First-principles data

Q: What does DFT-r2SCAN give for an O atom (bonded to 4 In; 3.79 Å from the defect) at an O vacancy holding one H (charge +1; as H on metal; the missing O was bonded to 3 In; nearest metals In at 2.0 Å, In at 2.3 Å, In at 2.4 Å, In at 3.1 Å and In at 3.6 Å) in amorphous In-Ga-Zn oxide (In:Ga:Zn = 10:1:1) (remark: such values missed their lab check; a learned potential made the glass)?
A: The nuclear quadrupole coupling constant C_Q of ¹⁷O is -2.91 MHz and the asymmetry parameter η of the electric field gradient tensor is 0.38.

Q: What does HSE06 on r²SCAN geometries give for an O atom (bonded to 2 In and 2 Zn at 1.95 to 2.32 Å) in amorphous In-Ga-Zn oxide (In:Ga:Zn = 4:2:3) (defect-free, quenched sample 5) (remark: such values missed their lab check; a learned potential made the glass)?
A: The nuclear quadrupole coupling constant C_Q of ¹⁷O is 1.98 MHz.

Task: estimate the LAK on r²SCAN geometries result for an O atom (bonded to 1 In, 1 Ga and 1 Zn; 3.72 Å from the defect) at interstitial H (charge -1; as a hydroxyl; nearest metals Zn at 2.4 Å, Zn at 2.5 Å, In at 2.7 Å, In at 2.8 Å and Ga at 3.2 Å) in amorphous InGaZnO4 quenched at 270 K/ps (remark: such values missed their lab check; a learned potential made the glass; metals trap two of the electrons, and in HSE06 such forms are almost never as stable as charge +1).
Answer: nuclear quadrupole coupling constant C_Q of ¹⁷O 3.48 MHz

Task: estimate the HSE06 on r²SCAN geometries result for an O atom (neighbours Ga at 1.83 Å (which has 3 O), Ga at 1.90 Å (4 O), Zn at 2.04 Å (4 O); 2.46 Å from the defect) at an O vacancy holding two H (charge 0; as two H on metals; the missing O was bonded to 1 In, 2 Ga and 1 Zn; nearest metals Ga at 1.8 Å, Ga at 2.1 Å, In at 2.1 Å, Zn at 2.6 Å and Zn at 3.6 Å) in amorphous phase of In-Ga-Zn-O with 1:2:1 cation stoichiometry (remark: such values missed their lab check; a learned potential made the glass).
Answer: nuclear quadrupole coupling constant C_Q of ¹⁷O 5.22 MHz and asymmetry parameter η of the electric field gradient tensor 0.44

Task: estimate the DFT-r2SCAN result for an O atom (bonded to 1 In and 2 Ga; 2.61 Å from the defect) at interstitial H (charge +1; as a hydroxyl; nearest metals Ga at 2.4 Å, Ga at 2.4 Å, Ga at 2.7 Å, Ga at 2.8 Å and Ga at 3.0 Å) in amorphous oxide of In and Ga in the atomic ratio 1:2 (remark: such values missed their lab check; a learned potential made the glass; includes a lasting rearrangement of the glass).
Answer: nuclear quadrupole coupling constant C_Q of ¹⁷O 5.08 MHz and asymmetry parameter η of the electric field gradient tensor 0.55

Q: What does HSE06 on r²SCAN geometries give for an O atom (bonded to 3 In and 1 Zn; 1.73 Å from the defect) at interstitial H (charge -1; as a hydroxyl; nearest metals In at 2.5 Å, In at 2.6 Å, In at 2.7 Å, Zn at 2.8 Å and In at 2.8 Å) in amorphous In-Ga-Zn oxide (In:Ga:Zn = 3:1:1) (remark: such values missed their lab check; a learned potential made the glass; metals trap two of the electrons, and in HSE06 such forms are almost never as stable as charge +1; includes a lasting rearrangement of the glass)?
A: The nuclear quadrupole coupling constant C_Q of ¹⁷O is -3.62 MHz.

Task: estimate the DFT-r2SCAN result for an O atom (bonded to 1 In, 2 Ga and 1 Zn at 1.90 to 2.27 Å) in amorphous phase of In-Ga-Zn-O with 2:1:1 cation stoichiometry (defect-free, melt-quenched sample 7) (remark: such values missed their lab check; a learned potential made the glass).
Answer: nuclear quadrupole coupling constant C_Q of ¹⁷O 4.30 MHz and asymmetry parameter η of the electric field gradient tensor 0.39

Task: estimate the HSE06 on r²SCAN geometries result for an O atom (bonded to 3 Ga at 1.90 to 2.00 Å) in Ga2O3 in the amorphous phase (defect-free, melt-quenched sample 1) (remark: such values missed their lab check; a learned potential made the glass).
Answer: nuclear quadrupole coupling constant C_Q of ¹⁷O 5.78 MHz

Q: What does LAK on r²SCAN geometries give for an O atom (bonded to 2 In, 1 Ga and 1 Zn; 3.72 Å from the defect) at an O vacancy holding two H (charge +2; as one H on metal and a hydroxyl; the missing O was bonded to 2 In, 1 Ga and 1 Zn; nearest metals Ga at 1.8 Å, In at 2.2 Å, Zn at 2.5 Å, In at 2.5 Å and In at 3.6 Å) in amorphous phase of In-Ga-Zn-O with 2:3:1 cation stoichiometry (remark: such values missed their lab check; a learned potential made the glass)?
A: The nuclear quadrupole coupling constant C_Q of ¹⁷O is 2.92 MHz.

Task: estimate the LAK on r²SCAN geometries result for an O atom (bonded to 1 In and 2 Ga; 3.66 Å from the defect) at interstitial H (charge -1; as a hydroxyl; nearest metals Ga at 2.4 Å, In at 2.6 Å, Zn at 2.9 Å, Ga at 3.1 Å and Ga at 3.3 Å) in amorphous In-Ga-Zn oxide (In:Ga:Zn = 1:1:2) (remark: such values missed their lab check; a learned potential made the glass; metals trap two of the electrons, and in HSE06 such forms are almost never as stable as charge +1; includes a lasting rearrangement of the glass).
Answer: nuclear quadrupole coupling constant C_Q of ¹⁷O 5.06 MHz

Task: estimate the HSE06 on r²SCAN geometries result for an O atom (bonded to 3 Ga and 1 Zn; to 3 Ga without the defect; 3.33 Å from the defect) at an O vacancy holding one H (charge -1; as H on metal; the missing O was bonded to 3 Ga; nearest metals Ga at 1.8 Å, Ga at 1.9 Å, Ga at 2.3 Å, Zn at 3.1 Å and Zn at 3.2 Å) in amorphous oxide of Ga and Zn in the atomic ratio 1:1 (remark: such values missed their lab check; a learned potential made the glass; metals trap two of the electrons, and in HSE06 such forms are almost never as stable as charge +1).
Answer: nuclear quadrupole coupling constant C_Q of ¹⁷O -2.46 MHz

Q: What does DFT-r2SCAN give for an O atom (bonded to 1 In and 3 Zn at 1.91 to 2.14 Å) in amorphous phase of In-Ga-Zn-O with 1:1:4 cation stoichiometry (defect-free, melt-quenched sample 4) (remark: such values missed their lab check; a learned potential made the glass)?
A: The nuclear quadrupole coupling constant C_Q of ¹⁷O is -3.62 MHz and the asymmetry parameter η of the electric field gradient tensor is 0.33.

Task: estimate the LAK on r²SCAN geometries result for an O atom (bonded to 1 In and 2 Ga; 3.20 Å from the defect) at interstitial H (charge -1; as H on metal; nearest metals Ga at 1.5 Å, Ga at 3.0 Å, In at 3.0 Å, Ga at 3.1 Å and Ga at 3.2 Å) in amorphous oxide of In and Ga in the atomic ratio 3:1 (remark: such values missed their lab check; a learned potential made the glass; usually not the lowest form at this charge).
Answer: nuclear quadrupole coupling constant C_Q of ¹⁷O 5.36 MHz

Q: What does LAK on r²SCAN geometries give for an O atom (bonded to 3 In and 1 Ga at 1.89 to 2.37 Å) in amorphous phase of In-Ga-Zn-O with 3:1:2 cation stoichiometry (defect-free, melt-quenched sample 7) (remark: such values missed their lab check; a learned potential made the glass)?
A: The nuclear quadrupole coupling constant C_Q of ¹⁷O is 4.41 MHz.

Q: What does DFT-r2SCAN give for an O atom (bonded to 4 In; 3.20 Å from the defect) at an O vacancy holding one H (charge +1; as H on metal; the missing O was bonded to 4 In; nearest metals In at 1.8 Å, In at 2.6 Å, In at 2.6 Å, In at 3.6 Å and In at 3.6 Å) in In2O3 in the amorphous phase (remark: such values missed their lab check; a learned potential made the glass; includes a lasting rearrangement of the glass)?
A: The nuclear quadrupole coupling constant C_Q of ¹⁷O is 1.91 MHz and the asymmetry parameter η of the electric field gradient tensor is 0.83.

Task: estimate the DFT-r2SCAN result for an O atom (bonded to 1 In, 1 Ga and 1 Zn; to 1 In, 2 Ga and 1 Zn without the defect; 3.12 Å from the defect) at an O vacancy (charge 0; the missing O was bonded to 3 In and 1 Ga; nearest metals Ga at 1.7 Å, In at 2.2 Å, In at 2.5 Å, In at 2.6 Å and Zn at 3.1 Å) in amorphous phase of In-Ga-Zn-O with 1:3:2 cation stoichiometry (remark: such values missed their lab check; a learned potential made the glass).
Answer: nuclear quadrupole coupling constant C_Q of ¹⁷O 5.62 MHz and asymmetry parameter η of the electric field gradient tensor 0.40

Task: estimate the HSE06 on r²SCAN geometries result for an O atom (bonded to 4 In; 3.94 Å from the defect) at interstitial H (charge -1; as H on metal; nearest metals In at 1.8 Å, In at 1.9 Å, Zn at 3.1 Å, In at 3.3 Å and Ga at 3.3 Å) in amorphous phase of In-Ga-Zn-O with 4:1:1 cation stoichiometry (remark: such values missed their lab check; a learned potential made the glass; usually not the lowest form at this charge).
Answer: nuclear quadrupole coupling constant C_Q of ¹⁷O -2.02 MHz

Q: What does LAK on r²SCAN geometries give for an O atom (bonded to 1 In and 3 Zn; 3.28 Å from the defect) at an O vacancy (charge +2; the missing O was bonded to 2 In and 2 Zn; nearest metals In at 2.2 Å, Zn at 2.3 Å, Zn at 2.4 Å, In at 2.6 Å and Zn at 3.4 Å) in amorphous In-Zn oxide (In:Zn = 1:2) (remark: such values missed their lab check; a learned potential made the glass; includes a lasting rearrangement of the glass)?
A: The nuclear quadrupole coupling constant C_Q of ¹⁷O is -2.08 MHz.

Task: estimate the r²SCAN with semicore states result for an O atom (bonded to 2 In and 2 Zn at 1.89 to 2.32 Å) in amorphous phase of In-Ga-Zn-O with 5:1:3 cation stoichiometry (defect-free, melt-quenched sample 3) (remark: such values missed their lab check; a learned potential made the glass).
Answer: nuclear quadrupole coupling constant C_Q of ¹⁷O 0.64 MHz

Task: estimate the r²SCAN with semicore states result for an O atom (bonded to 2 In and 1 Ga at 1.85 to 2.14 Å) in amorphous phase of In-Ga-Zn-O with 1:4:1 cation stoichiometry (defect-free, melt-quenched sample 2) (remark: such values missed their lab check; a learned potential made the glass).
Answer: nuclear quadrupole coupling constant C_Q of ¹⁷O 5.24 MHz

Task: estimate the LAK on r²SCAN geometries result for an O atom (bonded to 4 Zn; to 1 In and 3 Zn without the defect; 1.86 Å from the defect) at an O vacancy holding one H (charge +1; as H on metal; the missing O was bonded to 1 In and 4 Zn; nearest metals Zn at 1.8 Å, Zn at 2.2 Å, In at 2.2 Å, Zn at 2.6 Å and Zn at 2.7 Å) in amorphous In-Zn oxide (In:Zn = 1:5) (remark: such values missed their lab check; a learned potential made the glass).
Answer: nuclear quadrupole coupling constant C_Q of ¹⁷O -2.70 MHz

Task: estimate the LAK on r²SCAN geometries result for an O atom (bonded to 4 Zn; 2.99 Å from the defect) at an O vacancy (charge 0; the missing O was bonded to 4 Zn; nearest metals Zn at 1.6 Å, Zn at 1.7 Å, Zn at 1.7 Å, Zn at 1.9 Å and Zn at 3.7 Å) in amorphous oxide of Ga and Zn in the atomic ratio 1:5 (remark: such values missed their lab check; a learned potential made the glass).
Answer: nuclear quadrupole coupling constant C_Q of ¹⁷O -2.09 MHz